With r2SCAN, we obtain for monoclinic copper diselenide (CuSe2) in C2/m, monoclinic a Re(ε) at 633 nm of 3.6 and an ε″(633 nm) of 8.4.
Calculations on cubic Y6In2N in Fm-3m, cubic with r2SCAN yield a Re(ε) at 633 nm of -4.9 and an ε″(633 nm) of 17.
Calculations on cubic TaNb in Fd-3m, cubic with r2SCAN yield a colour parameter L* of 73, a CIELAB a* (+ red, − green) of 2, a color parameter b* of -5 and a chroma in the CIE L*a*b* colour space of 5.
Calculations on triclinic Rb2CeCuCl8 in P-1, triclinic with r2SCAN+rVV10 yield an electron DOS effective mass of 32 m0, a conduction-band effective DOS at 300 K of 4.6e+21 per cm³, an energy difference from the first conduction band to the next with the same spin of 0.01 eV, a hole mass of 17 m0, a hole density-of-states effective mass of 11 m0 and a hole effective density of states (Nv) at 300 K of 9.2e+20 per cm³.
With r2SCAN, we obtain for orthorhombic HfNiIrPt in Pmmm, orthorhombic a number of 5d electrons per platinum atom in filled states of 8.9 and a DOS-weighted average of E − EF over occupied Pt 5d states of -4.05 eV.
With r2SCAN, we obtain for SrAu7In2Si2 in C2/m a Sr 4d contribution to N(EF) in states per eV per Sr atom of 0.47, an Au 5d contribution to N(EF) in states per eV per Au atom of 0.078, an In 5s contribution to N(EF) in states per eV per In atom of 0.13, an In 5p contribution to N(EF) in states per eV per In atom of 0.56 and a Si 3p contribution to N(EF) in states per eV per Si atom of 0.28.
Calculations on trigonal Hf(HPO3)2 in P-3m1, trigonal with r2SCAN yield an Eg (r2SCAN, no SOC) of 5.50 eV.
Calculations on MnO(SO4) in P-1 with r2SCAN+U yield an electron effective mass m* of 1.00 m0.